{"formula": "interstitial O near the interface of ZrO2/SiO2 on Si(001)", "case": "4.7 Å into the amorphous ZrO2 from interface 3, the second interface of SiO2 with ZrO2, bonded to 1 Si + 2 Zr at charge -2", "xc": "DFT-r2SCAN", "remark": "one site in one model; shallow levels aren't counted; includes a wider rearrangement of the stack; the defect moves or rebonds away from this site", "charge state of lowest formation energy over the whole Si band gap [e]": -2}
{"formula": "N substituting for Si, plus added H, near the SiO2/Si(001) interface in structural model 3", "case": "3.9 Å into the Si from interface 1", "xc": "DFT-r2SCAN", "remark": "one site in one model; shallow levels aren't counted", "charge state of lowest formation energy over the whole Si band gap [e]": 0.00}
{"formula": "a Si dangling bond (backed by three Si) with added CH3 near the interface of HfO2 on Si(001)", "case": "0.6 Å into the Si from interface 1, the upper (001) face of Si against HfO2", "xc": "DFT-r2SCAN", "remark": "one site in one model; shallow levels aren't counted; a lower structure may be missing; its depth differs with its charge", "charge state of lowest formation energy over the whole Si band gap [e]": 0.00}
{"formula": "O vacancy close to the Si(001)/Al2O3 interface", "case": "0.5 Å into the amorphous Al2O3 from interface 2, the lower (001) face of Si against Al2O3, at a site bonded to 1 Al + 1 Si", "xc": "TASK", "remark": "one site in one model; shallow levels aren't counted", "charge state of lowest formation energy over the whole Si band gap [e]": 0.00}